Formula, Symmetry, lab value, Functional, Result
CeFeB4, "Cmmm, No. 65", -, DFT (r2SCAN), density 6.59 g/cm³; formation energy with respect to competing phases 48 meV per atom; cohesive energy Ec 6.07 eV/atom; density of states at the Fermi energy 0.24 per eV per atom
Mo3NiB3, Cmcm, -, r2SCAN+rVV10, density 8.82 g/cm³; formation energy with respect to competing phases -3 meV per atom; cohesive energy Ec 6.50 eV/atom; density of states at the Fermi energy 0.35 per eV per atom
Ca2TiSnO6, "R3, No. 146", -, DFT (r2SCAN), magnetic moment 0.00 μB per atom
thallium(III) selenide, "C2/c, No. 15", -, hybrid DFT (HSE06), "theoretical smallest direct band-gap energy Eg,dir 1.36 eV"
GeIBr, "Pnma, No. 62", -, r2SCAN+rVV10, density 4.77 g/cm³; formation energy with respect to competing phases 13 meV per atom; cohesive energy Ec 2.75 eV/atom
K3Cu3N2, "R-3m, No. 166", -, r2SCAN+rVV10, pressure derivative of the average refractive index (dn/dP) 41.32 10⁻³ per GPa; highest photoelastic stress coefficient 68.2 per TPa; max. AOFM for longitudinal acoustic waves 149.93 10⁻¹⁵ s³/kg; largest Brillouin scattering figure of merit n⁷p²/ρv 1193.1 10⁻⁹ m² s/kg
CaSb2S4, "R-3m, No. 166", -, "r2SCAN, averaged at 300 K", ⟨mh*⟩ 0.83 m₀
FeSb2O4, P42/mbc, "density = 5.53 g/cm³ (schafarzikite, single crystal)", DFT (r2SCAN), density 5.47 g/cm³; formation energy with respect to competing phases 60 meV per atom; cohesive energy Ec 4.40 eV/atom
cubic tantalum carbide, -, "density = 14.4 g/cm³ (cubic, theoretical), cohesive energy = 8.49 eV per atom (NaCl type)", DFT (r2SCAN), density 14.43 g/cm³; formation energy with respect to competing phases -30 meV per atom; cohesive energy Ec 8.47 eV/atom; density of states at the Fermi energy 0.30 per eV per atom
2H-tungsten sulfoselenide, -, -, DFT (r2SCAN), static dielectric constant κ 10.7
B2 ScCd, "Pm-3m, No. 221", -, r2SCAN+rVV10, magnetic moment 0.00 μB per atom
CdZn2PBr3, "Pm, No. 6", -, r2SCAN+rVV10, lowest optical phonon frequency at Γ 38 cm⁻¹; max. Gamma-point phonon frequency (incl. LO/TO splitting) 415 cm⁻¹